Simulation summary

crystal; space group; system; method; remark; shortest distance from F to its first shell of neighbours [Å]; longest distance from F to its first shell of neighbours [Å]
NaIrF6; No. 148; under uniaxial strain of +3% in the [1-100] direction; r2SCAN meta-GGA; doubtful: the cells may be in different spin or electronic states, so their differences needn't come from the stated change; 1.879; 1.905
Ag3SiF7; Cm; -; DFT (PBEsol); -; 1.685; 2.212